First-principles data

## β-trisilicon tetranitride, silicon interstitial (Si(i)), q = +1, point group S6
PBEsol at r2SCAN's lattice results
mean distance from Si to 6 N neighbours (for the defect's Si): 2.526 Å